r2SCAN+rVV10 run on Sr2TaN3 (C2/c) finished: highest value of the Brillouin figure n⁷p²/(ρv) = 341.5 10⁻⁹ m² s/kg, pressure dependence of the mean index of refraction d⟨n⟩/dP = 5.50 10⁻³ per GPa, stress-optical constant C_max = 8 per TPa, maximum M_2 (longitudinal acoustic mode) = 3.25 10⁻¹⁵ s³/kg
DD-r2SCANH with spin-orbit coupling run on orthorhombic K2CuTaSe4 (Fddd) finished: computed band gap = 3.49 eV
r2SCAN meta-GGA run on rhombohedral NaTlSe2 (R-3m) finished: high-frequency dielectric constant ε_∞ (r2SCAN) = 8.92
HSE06 hybrid DFT run on orthorhombic K2TiO3 (Cmcm) finished: net magnetic moment μ = 0.00 μB per atom
r2SCAN meta-GGA run on K3GaF6 (Fm-3m) (remark: without LO-TO splitting) finished: maximum zone-center phonon frequency (no LO-TO splitting) = 565 cm⁻¹
HSE06 hybrid DFT run on trigonal Cs2SnF6 (P-3m1) finished: computed E_g (direct) = 8.13 eV
HSE06 hybrid DFT run on half-Heusler LiMgSb (F-43m) finished: computed E_g (direct) = 2.51 eV
r2SCAN meta-GGA run on A15 Mo3Al finished: V/N = 15.1 A^3/atom